Computed values

WO2(OH)–OWO2OH + H3O⁺(aq) (W–O acid hydrolysis, WO3 cluster model), extra explicit H2O: 6, etchant: 1 mol/L, reaction type: hydrolysis by ωB97M-V/SMD//B3LYP-D4 (remark: this method missed its lab check; the metal has fewer neighbors than in many solids, so may react far more easily than its film; the metal may hold too few waters; ωB97M-V's barriers on metals are below measured ones; forms with a further bridge, which can be much lower, were left out) → contribution of the gas-phase electronic energy to Δ‡G at T = 25 °C 71.3 kJ mol⁻¹, implicit-solvent correction to the activation free energy at 25 °C -22.0 kJ mol⁻¹, zero-point energy contribution to the Gibbs free energy of activation at 25 °C 1.5 kJ mol⁻¹, thermal enthalpy part of the Gibbs energy barrier at 25 °C -0.7 kJ mol⁻¹, ΔG‡ − ΔH‡ at 25 °C (entropic term, −TΔS‡) -0.9 kJ mol⁻¹
adsorbed cyclic C(CH2CH3)CH2CH2CH2CH on the CoSi2(110) surface exposing both Co and Si by rev-vdW-DF2 (remark: this method missed its lab check) → adsorption energy, with more negative values meaning stronger binding -1.20 eV, formation energy relative to CH4(g) and H2(g) 4.68 eV
clean Cu(111), reaction MoF6 → MoF5* + F* (dissociative adsorption), in-plane supercell area 0.88 nm² by r2SCAN+rVV10 → zero-point correction to E_ads before reaction -0.03 eV
HCHO adsorbed on Rh(111) precovered with 1.9 acac per nm², 1.57 nm² cell, acac: acetylacetonate by RPBE//rev-vdW-DF2 (remark: the same calculation in rev-vdW-DF2 missed its lab check on clean surfaces; the clean surface's cell may differ in width) → change in adsorbate binding energy from the clean surface (positive = weakened, negative = strengthened) 0.13 eV
clean Mo(110), band of the bend of CH bonded to two C and Co (mixed with the C-C stretch of CH bonded to two C and Co; the 3rd highest in wavenumber of 6 such; 2 modes per cell) at the reacting site after the step CoCp(CO)2 → Co(C5H5)(CO)* + CO*, 1.1 nm² per periodic cell by rev-vdW-DF2 (remark: not checked against measurements; the product may have lower forms) → I_IR per cell (E ⊥ surface) 0.1 km/mol
4H-carborundum, pair made of the F interstitial and vanadium incorporated on the Si sublattice, 4H polytype, charge +2, on the Si site with 4 C at 1.88 to 1.89 Å, atom: C with 1 F at 1.46 Å and 3 Si at 1.87 Å, 1.5 Å from the defect by r²SCAN → ground-state q_Bader(C) -1.50 e, shift in the QTAIM atomic charge of C from its value in the defect-free crystal 1.23 e
the reaction SiH3N(CH3)2* → SiH2N(CH3)2* + H* on Si-terminated Mo3Si(110) precovered with 14.8 F per nm², 1.35 nm² cell by harmonic transition-state theory on r2SCAN+rVV10//rev-vdW-DF2 (remark: the same calculation in rev-vdW-DF2 missed its lab check on clean surfaces' barriers; the surface itself rearranges; counts from the reactant's rearranged layer; the top may be too high, as its layer is in a higher form than the reactant's; may include a further rebuilding of the surface; any barrier to entering the layer is left out; the saddle is mainly another motion than the bond's breaking; may be too fast, as any rise to the separated fragments isn't counted) → log10 of the reactive uptake coefficient at 300 °C, excluding site blocking by the layer -7.3
aqueous conversion of [VO(H2PO4)(H2O)4]⁺ (distorted octahedral, doublet, ligand bound by 1 phosphoryl O, protonated at phosphoryl O ×2) to [VO(H2PO4)(H2O)3]⁺ (square pyramidal, doublet, ligand bound by 1 phosphoryl O, protonated at phosphoryl O ×2), balanced by liquid water; ligand, in any protonation state: phosphate by r2SCAN-D4/SMD//B3LYP-D4 with no outer waters (remark: not checked against measurements) → standard Gibbs energy change at 25 °C 8.1 kJ mol⁻¹